- Ag3Zn7Ga (space group P3m1): DFT-r2SCAN interband part of Im ε(ω) at a photon energy of 0.5 eV 176, interband part of Im ε(ω) at a photon energy of 0.75 eV 87, interband part of Im ε(ω) at a photon energy of 1 eV 62, interband part of Im ε(ω) at a photon energy of 1.25 eV 44, interband part of Im ε(ω) at a photon energy of 1.5 eV 33, interband part of Im ε(ω) at a photon energy of 2 eV 22
- Al8 Ca3 Y1 (space group R3m): DFT-r2SCAN interband part of Im ε(ω) at a photon energy of 3 eV 12, interband part of Im ε(ω) at a photon energy of 5 eV 5.2
- Fe1 La3 (space group P-1): DFT-r2SCAN interband part of Im ε(ω) at a photon energy of 0.5 eV 67, interband part of Im ε(ω) at a photon energy of 0.75 eV 49, interband part of Im ε(ω) at a photon energy of 1 eV 36, interband part of Im ε(ω) at a photon energy of 1.25 eV 30, interband part of Im ε(ω) at a photon energy of 1.5 eV 25, interband part of Im ε(ω) at a photon energy of 2 eV 22
- Au1 Hf1 Ir1 (space group I4mm): DFT-r2SCAN interband part of Im ε(ω) at a photon energy of 0.5 eV 48, interband part of Im ε(ω) at a photon energy of 0.75 eV 54, interband part of Im ε(ω) at a photon energy of 1 eV 32, interband part of Im ε(ω) at a photon energy of 1.25 eV 15, interband part of Im ε(ω) at a photon energy of 1.5 eV 11, interband part of Im ε(ω) at a photon energy of 2 eV 11